Relaxed structures from a DFT study of a neutral Be atom on Al's site in clean AlSb(110)

They can include metastable forms and reference structures, such as a clean host or a free molecule. Learned potentials proposed many of the starting structures, and made any amorphous part.

A slab (Al53BeH12Sb54, net moment 1 μB), relaxed in r2SCAN+rVV10 with the first 24 atoms held:
120
Lattice="13.0637 0 0 0 12.3166 0 0 0 32.5" pbc="T T F"
H 2.177 3.626 6
H 6.532 3.626 6
H 10.886 3.626 6
H 2.177 9.784 6
H 6.532 9.784 6
H 10.886 9.784 6
H 0 0.912 6.114
H 4.355 0.912 6.114
H 8.709 0.912 6.114
H 0 7.071 6.114
H 4.355 7.071 6.114
H 8.709 7.071 6.114
Al 0 0 7.404
Al 4.355 0 7.404
Al 8.709 0 7.404
Sb 2.177 4.619 7.404
Sb 6.532 4.619 7.404
Sb 10.886 4.619 7.404
Al 0 6.158 7.404
Al 4.355 6.158 7.404
Al 8.709 6.158 7.404
Sb 2.177 10.777 7.404
Sb 6.532 10.777 7.404
Sb 10.886 10.777 7.404
Al 2.178 2.994 9.537
Al 6.532 2.992 9.534
Al 10.886 2.993 9.537
Al 2.177 9.152 9.537
Al 6.532 9.152 9.538
Al 10.887 9.152 9.537
Sb 0 1.457 9.615
Sb 4.354 1.456 9.615
Sb 8.709 1.456 9.615
Sb 0 7.615 9.615
Sb 4.354 7.616 9.615
Sb 8.709 7.616 9.614
Sb 2.178 4.529 11.73
Sb 6.532 4.53 11.724
Sb 10.886 4.528 11.732
Sb 2.176 10.687 11.731
Sb 6.532 10.687 11.733
Sb 10.887 10.688 11.73
Al 0 6.067 11.772
Al 4.354 6.069 11.773
Al 8.71 6.068 11.77
Al 0 12.227 11.772
Al 4.354 12.225 11.773
Al 8.709 12.226 11.773
Sb 0.001 1.456 13.938
Sb 4.354 1.454 13.937
Sb 8.709 1.454 13.939
Al 2.178 2.996 13.919
Al 6.531 2.993 13.907
Al 10.886 2.994 13.921
Sb 0 7.61 13.939
Sb 4.354 7.613 13.94
Sb 8.71 7.613 13.934
Al 2.176 9.15 13.919
Al 6.532 9.151 13.921
Al 10.888 9.151 13.916
Sb 2.178 4.531 16.105
Sb 6.531 4.534 16.086
Sb 10.886 4.526 16.111
Al -0.001 6.069 16.111
Al 4.353 6.073 16.113
Al 8.711 6.07 16.102
Sb 2.176 10.686 16.104
Sb 6.531 10.687 16.108
Sb 10.888 10.688 16.101
Al 0.001 12.228 16.106
Al 4.353 12.225 16.106
Al 8.71 12.224 16.107
Sb 8.707 1.45 18.278
Sb 0.006 1.456 18.273
Sb 4.352 1.452 18.274
Al 2.179 3.001 18.296
Al 6.531 2.989 18.26
Al 10.887 2.991 18.302
Sb 0 7.618 18.277
Sb 4.352 7.617 18.285
Sb 8.71 7.626 18.264
Al 2.177 9.16 18.298
Al 6.526 9.16 18.303
Al 10.891 9.164 18.294
Sb 6.525 4.542 20.426
Al 0.009 6.077 20.446
Al 8.716 6.071 20.42
Al 4.351 12.23 20.447
Sb 2.179 4.517 20.49
Sb 10.892 4.523 20.492
Al 4.34 6.088 20.465
Sb 2.181 10.668 20.503
Sb 6.522 10.665 20.512
Sb 10.893 10.7 20.482
Al 0.015 12.244 20.451
Al 8.696 12.229 20.453
Sb 0.017 1.504 22.623
Sb 4.33 1.491 22.621
Sb 8.708 1.494 22.628
Al 6.516 3.019 22.634
Sb 0.002 7.64 22.623
Sb 8.722 7.683 22.567
Al 10.892 3.039 22.739
Sb 4.349 7.55 22.696
Al 2.204 9.162 22.747
Al 10.912 9.218 22.724
Al 2.179 3.091 22.778
Al 6.484 9.155 22.756
Al 0.059 5.604 24.307
Be 4.14 5.711 24.253
Al 8.848 5.672 24.254
Al 0.007 11.772 24.28
Al 4.352 11.759 24.282
Al 8.7 11.754 24.28
Sb 6.388 4.779 24.643
Sb 10.926 4.326 25.104
Sb 2.275 4.434 25.071
Sb 2.176 10.497 25.079
Sb 6.527 10.491 25.085
Sb 10.889 10.506 25.074

A slab (Al53BeH12Sb54, net moment 1 μB), relaxed in r2SCAN+rVV10 with the first 24 atoms held:
120
Lattice="13.0637 0 0 0 12.3166 0 0 0 32.5" pbc="T T F"
H 2.177 3.626 6
H 6.532 3.626 6
H 10.886 3.626 6
H 2.177 9.784 6
H 6.532 9.784 6
H 10.886 9.784 6
H 0 0.912 6.114
H 4.355 0.912 6.114
H 8.709 0.912 6.114
H 0 7.071 6.114
H 4.355 7.071 6.114
H 8.709 7.071 6.114
Al 0 0 7.404
Al 4.355 0 7.404
Al 8.709 0 7.404
Sb 2.177 4.619 7.404
Sb 6.532 4.619 7.404
Sb 10.886 4.619 7.404
Al 0 6.158 7.404
Al 4.355 6.158 7.404
Al 8.709 6.158 7.404
Sb 2.177 10.777 7.404
Sb 6.532 10.777 7.404
Sb 10.886 10.777 7.404
Al 2.177 2.994 9.539
Al 6.532 2.994 9.537
Al 10.886 2.994 9.537
Al 2.177 9.152 9.536
Al 6.532 9.152 9.537
Al 10.887 9.152 9.537
Sb 0 1.457 9.614
Sb 4.355 1.457 9.614
Sb 8.709 1.457 9.614
Sb 0 7.615 9.615
Sb 4.354 7.615 9.615
Sb 8.709 7.615 9.615
Sb 2.177 4.528 11.735
Sb 6.532 4.528 11.731
Sb 10.886 4.528 11.731
Sb 2.177 10.689 11.729
Sb 6.532 10.688 11.73
Sb 10.887 10.688 11.73
Al 0 6.067 11.771
Al 4.354 6.067 11.771
Al 8.709 6.068 11.772
Al 0 12.227 11.771
Al 4.355 12.227 11.771
Al 8.709 12.226 11.771
Sb 0 1.453 13.938
Sb 4.355 1.453 13.938
Sb 8.709 1.451 13.937
Al 2.177 2.992 13.926
Al 6.532 2.992 13.919
Al 10.886 2.992 13.919
Sb 0.001 7.614 13.934
Sb 4.354 7.614 13.934
Sb 8.709 7.613 13.937
Al 2.177 9.154 13.916
Al 6.532 9.152 13.918
Al 10.887 9.152 13.918
Sb 2.177 4.529 16.115
Sb 6.53 4.532 16.103
Sb 10.888 4.532 16.102
Al 0.002 6.069 16.1
Al 4.352 6.069 16.1
Al 8.709 6.068 16.105
Sb 2.177 10.687 16.103
Sb 6.529 10.685 16.106
Sb 10.889 10.685 16.106
Al 0.001 12.229 16.108
Al 4.354 12.229 16.108
Al 8.709 12.223 16.107
Sb 0.004 1.457 18.274
Sb 4.351 1.457 18.274
Sb 8.709 1.473 18.26
Al 2.177 3.006 18.319
Al 6.524 3.001 18.293
Al 10.894 3.001 18.293
Sb 0.006 7.607 18.273
Sb 4.349 7.607 18.273
Sb 8.709 7.616 18.272
Al 2.177 9.154 18.292
Al 6.528 9.152 18.296
Al 10.89 9.152 18.296
Al 0.028 6.04 20.426
Al 4.327 6.04 20.426
Al 8.709 6.075 20.438
Al 8.709 12.256 20.427
Sb 6.53 4.526 20.49
Sb 10.888 4.526 20.49
Sb 2.177 10.688 20.476
Sb 6.538 10.7 20.471
Sb 10.88 10.7 20.471
Al 4.357 12.25 20.458
Al 13.062 12.25 20.458
Sb 2.177 4.458 20.577
Be 2.177 2.877 22.547
Sb 4.374 7.696 22.547
Sb 13.045 7.696 22.547
Sb 0.112 1.549 22.585
Sb 4.243 1.549 22.585
Sb 8.709 1.507 22.606
Sb 8.709 7.652 22.613
Al 6.483 3.006 22.712
Al 10.936 3.006 22.713
Al 2.177 9.222 22.734
Al 6.553 9.239 22.722
Al 10.865 9.239 22.722
Al 4.51 5.684 24.218
Al 12.909 5.684 24.218
Al 0.017 11.813 24.223
Al 4.337 11.813 24.223
Al 8.709 5.617 24.285
Al 8.709 11.782 24.267
Sb 2.178 4.463 24.419
Sb 6.555 4.314 25.089
Sb 10.864 4.314 25.089
Sb 2.177 10.525 25.063
Sb 6.513 10.545 25.058
Sb 10.906 10.545 25.058

A slab (Al53BeH12Sb54, net moment 0.1 μB), relaxed in r2SCAN+rVV10 with the first 24 atoms held:
120
Lattice="13.0637 0 0 0 12.3166 0 0 0 32.5" pbc="T T F"
H 2.177 3.626 6
H 6.532 3.626 6
H 10.886 3.626 6
H 2.177 9.784 6
H 6.532 9.784 6
H 10.886 9.784 6
H 0 0.912 6.114
H 4.355 0.912 6.114
H 8.709 0.912 6.114
H 0 7.071 6.114
H 4.355 7.071 6.114
H 8.709 7.071 6.114
Al 0 0 7.404
Al 4.355 0 7.404
Al 8.709 0 7.404
Sb 2.177 4.619 7.404
Sb 6.532 4.619 7.404
Sb 10.886 4.619 7.404
Al 0 6.158 7.404
Al 4.355 6.158 7.404
Al 8.709 6.158 7.404
Sb 2.177 10.777 7.404
Sb 6.532 10.777 7.404
Sb 10.886 10.777 7.404
Al 2.178 2.999 9.547
Al 6.533 2.996 9.539
Al 10.886 2.996 9.539
Al 2.178 9.154 9.537
Al 6.531 9.154 9.538
Al 10.888 9.154 9.538
Sb 0.001 1.459 9.613
Sb 4.354 1.459 9.613
Sb 8.709 1.455 9.615
Sb 0.001 7.616 9.613
Sb 4.354 7.616 9.613
Sb 8.709 7.618 9.612
Sb 2.178 4.528 11.746
Sb 6.533 4.536 11.729
Sb 10.887 4.536 11.728
Sb 2.178 10.691 11.726
Sb 6.528 10.688 11.731
Sb 10.891 10.688 11.731
Al 0.005 6.073 11.775
Al 4.352 6.073 11.775
Al 8.711 6.078 11.775
Al 0.003 12.234 11.776
Al 4.354 12.235 11.776
Al 8.71 12.225 11.776
Sb 0.01 1.464 13.934
Sb 4.347 1.464 13.934
Sb 8.711 1.464 13.93
Al 6.528 3.001 13.92
Al 10.895 3.001 13.92
Sb 0.011 7.607 13.944
Sb 4.347 7.606 13.945
Sb 8.71 7.63 13.936
Al 2.18 9.163 13.921
Al 6.521 9.161 13.929
Al 10.903 9.161 13.929
Al 2.18 3.029 13.972
Sb 6.526 4.543 16.097
Sb 10.896 4.544 16.097
Al 0.052 6.04 16.108
Al 4.311 6.04 16.108
Al 8.713 6.074 16.097
Sb 2.181 10.716 16.09
Sb 6.518 10.72 16.097
Sb 10.906 10.721 16.097
Al 8.713 12.241 16.104
Al 0.018 12.287 16.145
Al 4.347 12.287 16.145
Sb 2.179 4.44 16.231
Sb 8.714 1.493 18.249
Sb 0.147 1.589 18.245
Sb 4.216 1.588 18.246
Sb 0.008 7.629 18.245
Sb 4.355 7.629 18.246
Sb 8.714 7.642 18.246
Be 2.187 3.024 18.284
Al 6.49 2.99 18.281
Al 10.941 2.991 18.28
Al 2.183 9.181 18.278
Al 6.531 9.178 18.277
Al 10.9 9.178 18.277
Sb 2.184 4.451 20.311
Al 0.057 6.063 20.401
Al 4.314 6.063 20.402
Al 8.718 6.096 20.411
Sb 6.524 10.729 20.446
Sb 10.91 10.729 20.446
Al 0.021 12.308 20.368
Al 4.353 12.308 20.368
Al 8.718 12.264 20.41
Sb 6.531 4.551 20.452
Sb 10.901 4.552 20.452
Sb 2.185 10.726 20.455
Sb 0.017 1.531 22.565
Sb 4.357 1.53 22.565
Sb 8.719 1.525 22.579
Al 2.189 3.109 22.639
Sb 0.02 7.673 22.552
Sb 4.355 7.673 22.553
Sb 8.719 7.693 22.562
Al 6.538 3.077 22.706
Al 10.901 3.077 22.705
Al 2.188 9.237 22.701
Al 6.529 9.234 22.69
Al 10.911 9.234 22.689
Al 0.016 5.652 24.241
Al 4.363 5.652 24.241
Al 8.722 5.66 24.242
Al 0.015 11.814 24.236
Al 4.364 11.813 24.237
Al 8.721 11.797 24.241
Sb 2.189 4.372 25.012
Sb 6.545 4.395 25.043
Sb 10.897 4.395 25.042
Sb 2.189 10.548 25.04
Sb 6.537 10.537 25.033
Sb 10.905 10.538 25.032

A slab (Al53BeH12Sb54, net moment 0.6 μB), relaxed in r2SCAN+rVV10 with the first 24 atoms held:
120
Lattice="13.0637 0 0 0 12.3166 0 0 0 32.5" pbc="T T F"
H 2.177 3.626 6
H 6.532 3.626 6
H 10.886 3.626 6
H 2.177 9.784 6
H 6.532 9.784 6
H 10.886 9.784 6
H 0 0.912 6.114
H 4.355 0.912 6.114
H 8.709 0.912 6.114
H 0 7.071 6.114
H 4.355 7.071 6.114
H 8.709 7.071 6.114
Al 0 0 7.404
Al 4.355 0 7.404
Al 8.709 0 7.404
Sb 2.177 4.619 7.404
Sb 6.532 4.619 7.404
Sb 10.886 4.619 7.404
Al 0 6.158 7.404
Al 4.355 6.158 7.404
Al 8.709 6.158 7.404
Sb 2.177 10.777 7.404
Sb 6.532 10.777 7.404
Sb 10.886 10.777 7.404
Al 2.178 2.997 9.539
Al 6.532 2.997 9.539
Al 10.886 2.995 9.538
Al 2.178 9.152 9.538
Al 6.531 9.152 9.538
Al 10.886 9.153 9.537
Sb 0.001 1.459 9.614
Sb 4.355 1.459 9.613
Sb 8.709 1.459 9.614
Sb 0 7.615 9.614
Sb 4.355 7.613 9.618
Sb 8.71 7.615 9.614
Sb 2.177 4.533 11.73
Sb 6.532 4.533 11.73
Sb 10.887 4.529 11.732
Sb 2.178 10.69 11.728
Sb 6.531 10.69 11.728
Sb 10.887 10.692 11.727
Al -0.001 6.072 11.775
Al 4.355 6.074 11.785
Al 8.71 6.072 11.775
Al 0.001 12.23 11.773
Al 4.355 12.231 11.772
Al 8.708 12.23 11.773
Sb 0.005 1.456 13.938
Sb 4.355 1.46 13.933
Sb 8.705 1.456 13.938
Al 2.179 3.004 13.924
Al 6.531 3.004 13.924
Al 10.887 2.995 13.925
Sb 0 7.623 13.934
Sb 8.71 7.623 13.934
Al 2.181 9.161 13.923
Al 6.529 9.161 13.923
Al 10.887 9.166 13.923
Sb 4.355 7.617 13.952
Sb 2.186 4.545 16.098
Sb 6.524 4.545 16.099
Sb 10.887 4.545 16.097
Al 0.007 6.082 16.108
Al 8.703 6.082 16.108
Sb 2.187 10.685 16.113
Sb 6.523 10.685 16.113
Sb 10.887 10.71 16.103
Al 0.014 12.239 16.119
Al 4.355 12.24 16.11
Al 8.696 12.239 16.119
Al 4.355 6.108 16.157
Sb 0.017 1.499 18.263
Sb 4.355 1.492 18.255
Sb 8.693 1.499 18.264
Al 10.887 3.02 18.296
Al 2.192 3.063 18.331
Al 6.519 3.063 18.331
Sb 0.007 7.639 18.263
Sb 8.703 7.638 18.264
Al 2.226 9.132 18.303
Al 6.485 9.132 18.303
Al 10.887 9.172 18.291
Sb 4.355 7.529 18.396
Al 0.045 6.077 20.425
Be 4.357 6.104 20.428
Al 8.666 6.077 20.425
Al 0.009 12.267 20.425
Al 4.355 12.267 20.424
Al 8.703 12.267 20.426
Sb 10.887 4.561 20.47
Sb 2.316 4.663 20.453
Sb 6.395 4.662 20.454
Sb 2.18 10.704 20.464
Sb 6.53 10.704 20.463
Sb 10.888 10.717 20.466
Sb 4.356 7.614 22.399
Sb 0.021 1.546 22.576
Sb 4.357 1.541 22.579
Sb 8.691 1.546 22.576
Sb 0.007 7.688 22.571
Sb 8.705 7.689 22.571
Al 2.193 3.128 22.664
Al 6.52 3.129 22.663
Al 10.888 3.074 22.716
Al 2.224 9.194 22.704
Al 6.488 9.195 22.703
Al 10.888 9.231 22.715
Al 0.003 5.656 24.248
Al 4.356 5.699 24.196
Al 8.711 5.657 24.247
Al 0.022 11.812 24.235
Al 4.355 11.811 24.242
Al 8.693 11.813 24.235
Sb 2.195 4.412 25.024
Sb 6.518 4.414 25.022
Sb 2.189 10.531 25.032
Sb 6.524 10.533 25.031
Sb 10.889 10.574 25.032
Sb 10.888 4.393 25.05

A slab (Al53BeH12Sb54, net moment 0.2 μB), relaxed in r2SCAN+rVV10 with the first 24 atoms held:
120
Lattice="13.0637 0 0 0 12.3166 0 0 0 32.5" pbc="T T F"
H 2.177 3.626 6
H 6.532 3.626 6
H 10.886 3.626 6
H 2.177 9.784 6
H 6.532 9.784 6
H 10.886 9.784 6
H 0 0.912 6.114
H 4.355 0.912 6.114
H 8.709 0.912 6.114
H 0 7.071 6.114
H 4.355 7.071 6.114
H 8.709 7.071 6.114
Al 0 0 7.404
Al 4.355 0 7.404
Al 8.709 0 7.404
Sb 2.177 4.619 7.404
Sb 6.532 4.619 7.404
Sb 10.886 4.619 7.404
Al 0 6.158 7.404
Al 4.355 6.158 7.404
Al 8.709 6.158 7.404
Sb 2.177 10.777 7.404
Sb 6.532 10.777 7.404
Sb 10.886 10.777 7.404
Al 2.177 2.999 9.547
Al 6.532 2.996 9.539
Al 10.886 2.996 9.539
Al 2.177 9.154 9.537
Al 6.531 9.154 9.538
Al 10.888 9.154 9.538
Sb 0 1.459 9.613
Sb 4.354 1.459 9.613
Sb 8.709 1.455 9.615
Sb 0.001 7.616 9.613
Sb 4.354 7.616 9.613
Sb 8.709 7.618 9.612
Sb 2.177 4.529 11.746
Sb 6.532 4.536 11.728
Sb 10.886 4.536 11.728
Sb 2.177 10.691 11.726
Sb 6.527 10.688 11.731
Sb 10.891 10.688 11.731
Al 0.004 6.073 11.774
Al 4.35 6.073 11.774
Al 8.709 6.078 11.775
Al 0.002 12.235 11.776
Al 4.353 12.235 11.776
Al 8.709 12.225 11.776
Sb 0.008 1.465 13.934
Sb 4.346 1.465 13.934
Sb 8.709 1.464 13.93
Al 6.525 3.002 13.92
Al 10.893 3.002 13.92
Sb 0.009 7.607 13.944
Sb 4.345 7.607 13.945
Sb 8.709 7.631 13.936
Al 2.177 9.163 13.921
Al 6.518 9.161 13.929
Al 10.9 9.161 13.929
Al 2.177 3.03 13.972
Sb 6.524 4.544 16.097
Sb 10.894 4.544 16.098
Al 0.048 6.04 16.108
Al 4.306 6.04 16.108
Al 8.709 6.075 16.097
Sb 2.177 10.717 16.09
Sb 6.515 10.721 16.097
Sb 10.903 10.721 16.097
Al 8.709 12.241 16.104
Al 0.013 12.288 16.145
Al 4.341 12.288 16.145
Sb 2.177 4.44 16.232
Sb 8.709 1.494 18.249
Sb 0.143 1.589 18.246
Sb 4.211 1.589 18.246
Sb 0.003 7.63 18.246
Sb 4.351 7.63 18.246
Sb 8.709 7.643 18.246
Be 2.177 3.024 18.284
Al 6.483 2.991 18.281
Al 10.934 2.991 18.281
Al 2.177 9.182 18.278
Al 6.524 9.178 18.277
Al 10.894 9.179 18.277
Sb 2.177 4.451 20.312
Al 0.048 6.063 20.401
Al 4.306 6.063 20.401
Al 8.709 6.096 20.411
Sb 6.515 10.73 20.446
Sb 10.902 10.73 20.446
Al 0.011 12.309 20.368
Al 4.343 12.309 20.368
Al 8.709 12.264 20.41
Sb 6.524 4.552 20.452
Sb 10.894 4.552 20.453
Sb 2.177 10.727 20.455
Sb 0.006 1.531 22.566
Sb 4.348 1.531 22.566
Sb 8.709 1.526 22.579
Al 2.177 3.109 22.64
Sb 0.009 7.673 22.552
Sb 4.344 7.673 22.552
Sb 8.709 7.694 22.562
Al 6.528 3.078 22.706
Al 10.89 3.078 22.707
Al 2.177 9.238 22.701
Al 6.517 9.234 22.689
Al 10.9 9.234 22.69
Al 0.003 5.654 24.241
Al 4.35 5.654 24.241
Al 8.708 5.662 24.242
Al 0.003 11.814 24.238
Al 4.35 11.814 24.238
Al 8.708 11.799 24.242
Sb 2.177 4.376 25.013
Sb 6.533 4.396 25.042
Sb 10.884 4.396 25.043
Sb 2.177 10.546 25.041
Sb 6.524 10.539 25.032
Sb 10.893 10.539 25.032

A slab (Al53BeH12Sb54), relaxed in r2SCAN+rVV10 with the first 24 atoms held:
120
Lattice="13.0637 0 0 0 12.3166 0 0 0 32.5" pbc="T T F"
H 2.177 3.626 6
H 6.532 3.626 6
H 10.886 3.626 6
H 2.177 9.784 6
H 6.532 9.784 6
H 10.886 9.784 6
H 0 0.912 6.114
H 4.355 0.912 6.114
H 8.709 0.912 6.114
H 0 7.071 6.114
H 4.355 7.071 6.114
H 8.709 7.071 6.114
Al 0 0 7.404
Al 4.355 0 7.404
Al 8.709 0 7.404
Sb 2.177 4.619 7.404
Sb 6.532 4.619 7.404
Sb 10.886 4.619 7.404
Al 0 6.158 7.404
Al 4.355 6.158 7.404
Al 8.709 6.158 7.404
Sb 2.177 10.777 7.404
Sb 6.532 10.777 7.404
Sb 10.886 10.777 7.404
Al 6.525 2.994 9.536
Al 10.895 2.994 9.536
Al 2.178 9.154 9.536
Al 6.52 9.155 9.542
Al 10.9 9.155 9.542
Sb 0.01 1.461 9.609
Sb 4.345 1.461 9.609
Sb 8.709 1.462 9.609
Al 2.178 3.027 9.574
Sb 0.008 7.603 9.622
Sb 4.346 7.603 9.622
Sb 8.709 7.626 9.612
Sb 6.524 4.536 11.722
Sb 10.895 4.537 11.722
Sb 2.178 10.708 11.715
Sb 6.515 10.712 11.722
Sb 10.905 10.713 11.722
Sb 2.177 4.43 11.85
Al 0.05 6.032 11.769
Al 4.307 6.032 11.769
Al 8.71 6.067 11.759
Al 8.711 12.231 11.765
Al 0.016 12.28 11.803
Al 4.343 12.279 11.803
Sb 8.711 1.48 13.912
Sb 0.144 1.576 13.908
Sb 4.213 1.575 13.908
Be 2.182 3.014 13.899
Al 6.486 2.977 13.898
Al 10.938 2.977 13.897
Sb 0.006 7.615 13.912
Sb 4.351 7.615 13.913
Sb 8.711 7.63 13.912
Al 2.18 9.168 13.897
Al 6.526 9.165 13.897
Al 10.898 9.165 13.897
Sb 2.179 4.448 15.926
Al 0.017 12.295 16.028
Al 4.346 12.295 16.028
Sb 6.526 4.549 16.064
Sb 10.896 4.55 16.064
Al 0.053 6.047 16.067
Al 4.309 6.047 16.068
Al 8.713 6.082 16.075
Sb 2.18 10.723 16.07
Sb 6.518 10.727 16.062
Sb 10.907 10.727 16.062
Al 8.713 12.247 16.07
Sb 0.013 1.489 18.225
Sb 4.35 1.489 18.225
Sb 8.713 1.487 18.233
Al 2.182 3.057 18.202
Sb 0.013 7.631 18.217
Sb 4.35 7.631 18.217
Sb 8.713 7.655 18.224
Al 6.523 9.186 18.246
Al 10.905 9.186 18.246
Al 6.531 3.026 18.257
Al 10.897 3.027 18.256
Al 2.182 9.188 18.255
Sb 2.182 4.552 20.425
Sb 6.537 4.559 20.447
Sb 10.891 4.559 20.447
Al 0.01 6.111 20.398
Al 4.356 6.111 20.398
Al 8.715 6.116 20.397
Sb 6.532 10.708 20.445
Sb 10.895 10.708 20.445
Al 0.007 12.269 20.393
Al 4.359 12.27 20.394
Al 8.715 12.26 20.396
Sb 2.182 10.712 20.45
Sb 0.005 1.526 22.565
Sb 4.361 1.526 22.565
Sb 8.715 1.522 22.567
Sb 0.006 7.682 22.571
Sb 4.359 7.682 22.572
Sb 8.715 7.684 22.572
Al 2.183 3.078 22.68
Al 6.539 3.077 22.697
Al 10.891 3.077 22.697
Al 2.183 9.236 22.704
Al 6.536 9.235 22.7
Al 10.894 9.235 22.7
Al 0.006 5.645 24.241
Al 4.361 5.645 24.241
Al 8.715 5.647 24.244
Al 0.007 11.811 24.242
Al 4.36 11.811 24.242
Al 8.715 11.808 24.244
Sb 2.183 4.374 25.03
Sb 6.538 4.38 25.042
Sb 10.892 4.38 25.042
Sb 2.183 10.545 25.045
Sb 6.536 10.544 25.041
Sb 10.894 10.544 25.041
